Formula & Case & Theory & Remark & Result \\
\hline
(21-30)-oriented 180° domain wall in ZnO with the wurtzite structure & IDB* structure, kink-kink separation 2.5 cells, kink-mediated wall motion using the existing kinks, ε_biax = +3% (⊥ polar axis) & DFT-PBEsol & not checked against measurements & domain wall formation energy (DWE) 145.9 mJ/m²; DW migration barrier (whole wall, one step) 54.5 mJ/m²; ΔP between the adjacent domains 145.6 μC/cm² \\
180° (100) wall between ferroelectric domains of Pca21 orthorhombic HfO2 & tetragonal pattern preserved, polar layers shifted by one half of the cell, strained -3% biaxially across the polar axis & r2SCAN+rVV10 & not checked against measurements & domain wall formation energy (DWE) 652.2 mJ/m²; Em of the whole wall for one step, with O retained in its cation tetrahedron 14.8 mJ/m²; threshold electric field for barrierless motion of the entire domain wall at 0 K (O stays in its cation tetrahedron) 1.5 MV/cm; polarization step across the wall, oxygen staying in its cation tetrahedron 126.9 μC/cm²; lattice expansion perpendicular to the wall plane 1 pm \\
180° (010) wall between ferroelectric domains of Pca21 orthorhombic ZrO2 & tetragonal displacement pattern conserved, zero shift between polar layers, (εa, εb) = (0%, +3%) perpendicular to P & LDA on r2SCAN+rVV10 geometries & not checked against measurements & domain wall formation energy (DWE) 272.8 mJ/m²; Em of the whole wall for one step, with O retained in its cation tetrahedron 40.9 mJ/m² \\
180° (110) wall between ferroelectric domains of Pca21 orthorhombic Hf0.5Zr0.5O2 & with the tetragonal pattern kept and the polar layers shifted by half a cell, cations ordered in planes that alternate along c & LDA on r2SCAN+rVV10 geometries & not checked against measurements & domain wall formation energy (DWE) 410.7 mJ/m²; Em of the whole wall for one step, with O retained in its cation tetrahedron 35.2 mJ/m² \\
(21-30)-oriented 180° domain wall in AlN with the wurtzite structure & IDB* structure, kink-kink separation 2.5 cells, kink-mediated wall motion using the existing kinks, ε_biax = -2% (⊥ polar axis) & DFT-PBEsol & not checked against measurements & domain wall formation energy (DWE) 318.4 mJ/m²; DW migration barrier (whole wall, one step) 228.1 mJ/m²; ΔP between the adjacent domains 287.4 μC/cm² \\
(31-40)-oriented 180° domain wall in CuI with the wurtzite structure & IDB* structure, kink-kink separation 3.5 cells, kink-mediated wall motion using the existing kinks, ε_biax = +3% (⊥ polar axis) & HSE06 on r2SCAN+rVV10 geometries & not checked against measurements & domain wall formation energy (DWE) 78.5 mJ/m²; DW migration barrier (whole wall, one step) 11.1 mJ/m² \\
the 180° domain wall on (11-20) in wurtzite Al0.917Mg0.042Ti0.042N & the armchair inversion boundary, one random arrangement of 240 sites & LDA on r2SCAN+rVV10 geometries & not checked against measurements & domain wall formation energy (DWE) 286 mJ/m²; mean domain-wall motion barrier (rigid planar wall, one step) 275 mJ/m² \\
the 180° domain wall on (010) in polar orthorhombic (Pca21) Zr0.75Hf0.25O2 & with the tetragonal pattern kept and the polar layers in register, cations ordered with one Hf in each 12-atom cell & LDA on r2SCAN+rVV10 geometries & not checked against measurements & domain wall formation energy (DWE) 379.6 mJ/m²; Em of the whole wall for one step, with O retained in its cation tetrahedron 19.2 mJ/m² \\
(21-30)-oriented 180° domain wall in Al0.083Ga0.917N with the wurtzite structure & array of kinks spaced 2.5 cells apart on an IDB*, wall moves as the kinks move, one random distribution of the atoms over 216 sites & HSE06 on r2SCAN+rVV10 geometries & not checked against measurements & domain wall formation energy (DWE) 366 mJ/m² \\
(11-20)-oriented 180° domain wall in GaN with the wurtzite structure & armchair inversion domain boundary, +1% biaxial strain perpendicular to the c axis & LDA on r2SCAN+rVV10 geometries & not checked against measurements & domain wall formation energy (DWE) 380.5 mJ/m²; DW migration barrier (whole wall, one step) 299.6 mJ/m² \\
(10-10)-oriented 180° domain wall in CdS with the wurtzite structure & IDB* boundary on {10-10}, +3% equibiaxial strain ⊥ c & DFT-PBEsol & not checked against measurements & domain wall formation energy (DWE) 79.3 mJ/m²; DW migration barrier (whole wall, one step) 131.1 mJ/m²; ΔP between the adjacent domains 96.1 μC/cm² \\
180° (010) wall between ferroelectric domains of Pca21 orthorhombic Hf0.750Zr0.250O2 & tetragonal pattern carried through the wall, polar layers unshifted, one random solid-solution snapshot, N = 216 sites & r2SCAN+rVV10 & not checked against measurements & domain wall formation energy (DWE) 401 mJ/m²; mean barrier for the wall to move one step, held flat (with oxygen staying in its cation tetrahedron) 61 mJ/m² \\